Simulation summary

monoclinic PdNi₃Si₄ (Pm), -2.4% [010] uniaxial strain by GGA-PBEsol -> computed band-gap energy 0.00 eV
platinum (Pt) by GGA-PBEsol -> incompressibility 290 GPa; vs experimental value: bulk modulus 280 GPa (isothermal)
CoAl3 (Pm-3m), +3% uniaxial strain along [111], other dimensions held by r²SCAN -> density of states within about 0.2 eV of the Fermi energy 0.344 states/eV per atom, Fermi-surface average of vF 5.653 10⁵ m/s, E(ε) − E(0) 8.185 meV per atom, σ_uniaxial (tensile > 0) 6.412 GPa
tetragonal Cd₂SeTe (P4̄m2) by Stillinger-Weber (force field) -> elastic stiffness c44 28.76 GPa, Poisson's ratio νH in the Hill approximation 0.281, isotropic aggregate VP 3.702 km/s, transverse acoustic velocity vT in polycrystalline form 2.044 km/s, Debye temperature ΘD from the average sound velocity 216.5 K
Pb2TiNbO6 (P4/mmm), -2.25% biaxial strain in the (001) plane, other dimensions held by GGA-PBE -> density of states within about 0.2 eV of the Fermi energy 0.234 states/eV per atom, E(ε) − E(0) 19.21 meV per atom, average in-plane stress (σxx + σyy)/2 (tensile > 0) -10.69 GPa
orthorhombic PtPdSTe (Pmm2) by r²SCAN (remark: doubtful) -> density of states within about 0.2 eV of the Fermi energy 0.106 states/eV per atom
hexagonal MgLi (P6̄m2), +1.5% (101̄0) biaxial strain by CHGNet 0.3.0 (machine-learned potential) -> lowest optical-branch frequency at the BZ center (negative for an imaginary mode) 104.8 1/cm
wurtzite gallium antimonide by LDA -> lowest optical-branch frequency at the BZ center (negative for an imaginary mode) 37.80 1/cm
InCu3O2 (P2) by GGA-PBE -> cell parameter along the b axis 4.394 angstrom, unit-cell parameter c 9.691 angstrom, D_calc 5.779 g/cm^3, average nearest-neighbour interatomic distance 1.942 angstrom, β angle of the conventional unit cell 101.6 °
K4CdAsP (R3m) by r²SCAN -> volume 37.3 Å³ per atom
orthorhombic ZnNaHCl₂ (Pmmm), under 15 GPa by GGA-PBE -> lattice parameter a 3.219 angstrom, cell parameter along the b axis 3.276 angstrom, unit-cell parameter c 6.641 angstrom, D_calc 3.800 g/cm^3, average nearest-neighbour interatomic distance 2.171 angstrom, shortest bond length from Zn to its first coordination sphere 1.609 angstrom
aluminum (Al) by GGA-PBE -> incompressibility 79 GPa; vs experimental value: bulk modulus 70 GPa (approximate)
monoclinic In₃ScN₄ (Pm) by mBJ -> average electron effective mass 0.24 m_0
ZrNbMn (Imma), +1.6% uniaxial strain along [001] by PW91 -> density of states within about 0.2 eV of the Fermi energy 0.859 states/eV per atom, largest single-site spin moment (m_max) 0.001 Bohr magnetons
monoclinic Ta₂FeBiO₈ (Cm) by GGA-PBEsol -> largest single-site spin moment (m_max) 3.972 Bohr magnetons
Ge2Si (P3m1), -1.5% uniaxial strain along [11-20] by PET-MAD-S 1.6 (machine-learned potential) -> volume 21.7 Å³ per atom
tetragonal WTiO₅ (I4mm) by GGA-PBEsol -> volume 17.2 Å³ per atom
monoclinic Zn₃S₂Se (Cm), -2.4% [100] uniaxial strain by r²SCAN -> hole eff. mass (directional harmonic avg.) 0.421 m_0, E(ε) − E(0) 3.516 meV per atom, σ_uniaxial (tensile > 0) -2.165 GPa
hexagonal InBNAs (P6̄m2) by r²SCAN+D3(BJ) -> lowest optical-branch frequency at the BZ center (negative for an imaginary mode) 29.72 1/cm
PtNi5Ge2Si4 (Pm) by SCAN -> computed band-gap energy 0.00 eV
tetragonal Li₄AsH (I4₁/a) by PBE+D3(BJ) -> volume 14.1 Å³ per atom
hexagonal Cr₃C₂N (P6̄2m), -1.6% (0001) biaxial strain by GGA-PBE (remark: doubtful) -> ε⊥ (normal to the (0001) plane) 0.660 %
orthorhombic TaVO₄ (Cmmm) by BLYP -> net spin moment 0.33 Bohr magnetons per atom
orthorhombic AlInCu (Amm2), +0.5% [100] uniaxial strain by GGA-PBE -> lattice parameter a 9.094 angstrom, cell parameter along the b axis 5.126 angstrom, unit-cell parameter c 9.103 angstrom, D_calc 6.428 g/cm^3, average nearest-neighbour interatomic distance 2.665 angstrom, shortest bond length from Cu to its first coordination sphere 2.562 angstrom